DFT results

r2SCAN+rVV10 gives Lu8Te (P-62m) a magnetic moment of 0.00 μB/atom.
r2SCAN meta-GGA gives tetragonal Rb2KInF6 a magnetic moment of 0.00 μB/atom.
r2SCAN+rVV10 predicts that selenium dibromide (Fdd2) has a magnetic moment of 0.00 μB/atom.
r2SCAN meta-GGA gives PaAu2Cd (Fm-3m) (remark: the magnetic order is undecided) a magnetic moment of 0.00 μB/atom.
DFT (PBEsol) gives Li3TmCuO4 (P-1) (remark: 4f moments left out) a magnetic moment of 0.00 μB/atom.
r2SCAN+rVV10 predicts that BiSbSeS2 (R3m) has a magnetic moment of 0.00 μB/atom.
r2SCANh gives CaY2H4O2 (Imm2) a magnetic moment of 0.00 μB/atom.
r2SCAN meta-GGA gives Ba2ZnBr6 (Fm-3m) a magnetic moment of 0.00 μB/atom.
r2SCAN meta-GGA gives Sr7Ti9P4O16 (P4/mmm) a magnetic moment of 0.00 μB/atom.
HSE06 hybrid DFT predicts that Fr2SiF6 (Fm-3m) has a magnetic moment of 0.00 μB/atom.
r2SCAN meta-GGA gives potassium fluoroselenite (P21/m) a magnetic moment of 0.00 μB/atom.
r2SCAN+rVV10 gives NaNbTe2 (P63/mmc) a magnetic moment of 0.00 μB/atom.
r2SCAN meta-GGA predicts that rubidium metatitanate (Cmcm) has a magnetic moment of 0.00 μB/atom.
r2SCAN+rVV10 gives lithium gallium hydride (I-4) a magnetic moment of 0.00 μB/atom.
rev-vdW-DF2 gives Sr3N (P63/mcm) a magnetic moment of 0.00 μB/atom.
DFT (PBEsol) predicts that SrPt3Be2 (P6/mmm) has a magnetic moment of 0.00 μB/atom.